HSE06 hybrid DFT run on BaW2S6 (space group C2/m) finished: average nearest-neighbor distance at the 2-coordinate S site = 2.394 angstrom
r2SCAN meta-GGA run on SnGe2S6 (space group C2/c) finished: average nearest-neighbor distance at the 2-coordinate S site = 2.292 angstrom